Computed values

| formula | system | method | remark | result |
|---|---|---|---|---|
| amorphous gallium-zinc oxide (1:2 Ga:Zn) | O atom (bonded to 1 Ga and 3 Zn; 3.58 Å from the defect) at an O vacancy (charge +2; the missing O was bonded to 1 Ga and 3 Zn; nearest metals Ga at 2.1 Å, Zn at 2.4 Å, Zn at 2.4 Å, Zn at 2.6 Å and Zn at 3.3 Å) | r2SCAN | such values missed their lab check; a learned potential made the glass; includes a lasting rearrangement of the glass | ¹⁷O C_Q 2.85 MHz; η$_Q$ 0.68 |
| amorphous In-Zn oxide (In:Zn = 1:5) | O atom (bonded to 2 In and 2 Zn; 2.47 Å from the defect) at an O vacancy holding two H (charge 0; as two H on metals; the missing O was bonded to 2 In and 2 Zn; nearest metals Zn at 1.9 Å, In at 2.2 Å, In at 2.5 Å, Zn at 2.7 Å and Zn at 3.6 Å) | r2SCAN | such values missed their lab check; a learned potential made the glass | ¹⁷O C_Q 2.62 MHz; η$_Q$ 0.83 |
| amorphous 2:3:1 indium-gallium-zinc oxide | O atom (bonded to 2 In and 2 Zn; 3.07 Å from the defect) at interstitial H (charge +1; as a hydroxyl; nearest metals Ga at 2.6 Å, Zn at 2.6 Å, In at 2.7 Å, In at 2.7 Å and In at 2.7 Å) | r2SCAN | such values missed their lab check; a learned potential made the glass; the structure isn't a minimum in HSE06; includes a lasting rearrangement of the glass | ¹⁷O C_Q 3.05 MHz; η$_Q$ 0.88 |
| amorphous In-Ga-Zn oxide (In:Ga:Zn = 3:1:1) | O atom (bonded to 2 In and 2 Ga; 3.68 Å from the defect) at interstitial H (charge +1; as a hydroxyl; nearest metals Ga at 2.4 Å, In at 2.6 Å, In at 2.7 Å, Zn at 2.8 Å and In at 3.0 Å) | r2SCAN | such values missed their lab check; a learned potential made the glass | ¹⁷O C_Q 2.82 MHz; η$_Q$ 0.29 |
| amorphous indium-gallium oxide (1:2 In:Ga) | O atom (bonded to 1 In and 2 Ga; to 1 In and 3 Ga without the defect; 2.11 Å from the defect) at an O vacancy (charge 0; the missing O was bonded to 3 Ga; nearest metals Ga at 1.6 Å, Ga at 2.0 Å, Ga at 2.1 Å, In at 3.3 Å and Ga at 3.4 Å) | r2SCAN | such values missed their lab check; a learned potential made the glass; includes a lasting rearrangement of the glass | ¹⁷O C_Q 2.57 MHz; η$_Q$ 0.55 |
| amorphous In-Ga-Zn oxide (In:Ga:Zn = 10:1:1) | O atom (bonded to 3 In; to 4 In without the defect; 3.42 Å from the defect) at interstitial H (charge +1; as a hydroxyl; nearest metals In at 2.7 Å, In at 2.7 Å, In at 2.9 Å, Zn at 3.1 Å and In at 3.1 Å) | HSE06 on r²SCAN geometries | such values missed their lab check; a learned potential made the glass | ¹⁷O C_Q 5.78 MHz |
| amorphous 1:1:2 indium-gallium-zinc oxide | O atom (bonded to 2 In and 2 Zn; 2.89 Å from the defect) at an O vacancy holding two H (charge 0; as two H on metals; the missing O was bonded to 2 In and 2 Zn; nearest metals Zn at 1.8 Å, In at 2.2 Å, In at 2.4 Å, Zn at 2.6 Å and Ga at 3.3 Å) | LAK on r²SCAN geometries | such values missed their lab check; a learned potential made the glass | ¹⁷O C_Q 1.74 MHz |
| amorphous gallium-zinc oxide (2:1 Ga:Zn) | O atom (bonded to 3 Ga; 3.20 Å from the defect) at interstitial H (charge +1; as a hydroxyl; nearest metals Ga at 2.3 Å, Ga at 2.5 Å, Ga at 2.5 Å, Ga at 2.7 Å and Zn at 2.8 Å) | LAK on r²SCAN geometries | such values missed their lab check; a learned potential made the glass; includes a lasting rearrangement of the glass | ¹⁷O C_Q 5.92 MHz |
| amorphous 1:3:2 indium-gallium-zinc oxide | O atom (bonded to 2 Ga and 1 Zn; 3.44 Å from the defect) at an O vacancy (charge 0; the missing O was bonded to 2 In, 1 Ga and 1 Zn; nearest metals In at 1.8 Å, Zn at 1.9 Å, In at 2.3 Å, Zn at 3.2 Å and Ga at 3.2 Å) | HSE06 on r²SCAN geometries | such values missed their lab check; a learned potential made the glass; includes a lasting rearrangement of the glass; the sign means little, as η is near 1 | ¹⁷O C_Q -2.42 MHz |
| amorphous In-Zn oxide (In:Zn = 1:3) | O atom (bonded to 2 In and 2 Zn at 1.95 to 2.21 Å), defect-free, quenched sample 5 | r2SCAN | such values missed their lab check; a learned potential made the glass | ¹⁷O C_Q 2.32 MHz; η$_Q$ 0.47 |
| amorphous indium-zinc oxide (5:1 In:Zn) | O atom (bonded to 4 In at 2.07 to 2.36 Å) (the higher in coupling of 2 such), quenched sample no. 3, free of defects | r2SCAN | such values missed their lab check; a learned potential made the glass; the sign means little, as η is near 1 | ¹⁷O C_Q 2.30 MHz; η$_Q$ 0.91 |
| amorphous indium-zinc oxide (2:1 In:Zn) | O atom (bonded to 4 Zn at 1.91 to 2.01 Å), quenched sample no. 8, free of defects | HSE06 on r²SCAN geometries | such values missed their lab check; a learned potential made the glass | ¹⁷O C_Q 2.45 MHz |
| amorphous indium-gallium oxide (1:5 In:Ga) | O atom (bonded to 1 In and 2 Ga at 1.81 to 2.22 Å), quenched sample no. 3, free of defects | r2SCAN | such values missed their lab check; a learned potential made the glass | ¹⁷O C_Q -1.61 MHz; η$_Q$ 0.58 |
| amorphous indium-gallium oxide (1:1 In:Ga) | O atom (bonded to 3 In and 1 Ga; 2.62 Å from the defect) at interstitial H (charge -1; as H on metal; nearest metals Ga at 1.5 Å, In at 2.0 Å, In at 2.8 Å, Ga at 3.1 Å and In at 3.5 Å) | HSE06 on r²SCAN geometries | such values missed their lab check; a learned potential made the glass; usually not the lowest form at this charge; the sign means little, as η is near 1 | ¹⁷O C_Q -3.48 MHz |
| amorphous 3:2:1 indium-gallium-zinc oxide | O atom (neighbours In at 2.09 Å (which has 6 O), In at 2.20 Å (6 O), In at 2.23 Å (6 O), In at 2.53 Å (5 O); 2.5 Å from the defect) at an O vacancy holding two H (charge 0; as two H on metals; the missing O was bonded to 2 In and 1 Ga; nearest metals Ga at 2.0 Å, In at 2.0 Å, In at 2.2 Å, Ga at 3.2 Å and Ga at 3.4 Å) | HSE06 on r²SCAN geometries | such values missed their lab check; a learned potential made the glass | ¹⁷O C_Q 3.77 MHz; η$_Q$ 0.12 |
| amorphous In$_2$O$_3$ | O atom (bonded to 4 In; 3.52 Å from the defect) at interstitial H (charge -1; as a hydroxyl; nearest metals In at 2.5 Å, In at 2.6 Å, In at 2.8 Å, In at 2.9 Å and In at 3.0 Å) | r2SCAN | such values missed their lab check; a learned potential made the glass; it may ionize in a larger cell; metals trap two of the electrons, and in HSE06 such forms are almost never as stable as charge +1; includes a lasting rearrangement of the glass | ¹⁷O C_Q -2.44 MHz; η$_Q$ 0.80 |